| Formula | Space group | System | Functional | Remark | Formation energy [eV/atom] |
|---|---|---|---|---|---|
| ZrSnS2Se2 | Pm | 2D sheet, 1 layer | r²SCAN+D3(BJ) | - | -1.0 |
| W2MoS6 | Cm | - | PET-OMat-S+D3(BJ) (machine-learned potential) | - | -1.0 |
| Mg2Fe2Cl2I5Br | - | 2D sheet | LAK | doubtful: it includes the strain energy of another functional's geometry | -1.1 |
| Cu2Sb-type MnAlGe | P4/nmm | - | DFT (PBEsol) | - | -0.2 |